DFT results

formula	space group	method	volume [A^3/atom]
MgRuSn	I4mm	r²SCAN	17